Co2PdPtNi2 [P3m1], 1 + 1 superlattice / EAM (force field) / Hill shear modulus: 57.02 GPa / E_VRH: 154.2 GPa / elastic stiffness c11: 271.9 GPa / elastic stiffness c12: 138.8 GPa / elastic stiffness c13: 117.0 GPa / elastic stiffness c33: 275.6 GPa
MoVSe4 (molybdenum vanadium selenide) [No. 187] / r2SCAN meta-GGA / maximum local spin moment: 1.078 Bohr magnetons